DFT results

Compound; System; Method; Remark; Initial-state contribution to the O 1s binding energy shift from the average over O atoms in the defect-free film [eV]; O 1s binding energy shift in the initial-state approximation, relative to the same atom without the defect [eV]
amorphous InGaZnO_x (In/Ga/Zn molar ratio 3/2/1); "O atom (bonded to 2 In and 2 Ga; to 1 In and 2 Ga without the defect; 3.25 Å from the defect) at an O vacancy with one H 6.8 Å away (charge +1; as H on metal; the missing O was bonded to 2 In, 1 Ga and 1 Zn; the metals nearest to the vacant site are Zn at 1.9 Å, In at 1.9 Å, Ga at 2.3 Å, In at 2.5 Å and In at 3.4 Å)"; DFT (r2SCAN); "not checked against measurements; a learned potential made the glass; includes a lasting rearrangement of the glass; without the cell's charged background, about 0.2 eV higher per unit of positive charge; with the core hole its sign may differ"; -0.05; -0.05
amorphous InGaO_x (In/Ga = 2/1); "O atom (bonded to 3 In; 3.15 Å from the defect) at an O vacancy holding two H (charge +2; as one H on metal and a hydroxyl; the missing O was bonded to 1 In and 2 Ga; nearest metals Ga at 2.0 Å, Ga at 2.1 Å, In at 2.4 Å, In at 3.0 Å and Ga at 3.7 Å)"; DFT (r2SCAN); "not checked against measurements; a learned potential made the glass; without the cell's charged background, about 0.2 eV higher per unit of positive charge; with the core hole its sign may differ"; 0.26; 0.05
amorphous InGaZnO_x (In/Ga/Zn molar ratio 2/3/1); "O atom (bonded to 1 In, 1 Ga and 1 Zn; 2.73 Å from the defect) at an O vacancy (charge 0; the missing O was bonded to 3 In; nearest metals In at 1.4 Å, In at 2.1 Å, In at 2.2 Å, Ga at 3.1 Å and Zn at 3.3 Å)"; DFT (r2SCAN); "not checked against measurements; a learned potential made the glass; with the core hole its sign may differ"; -0.33; 0.32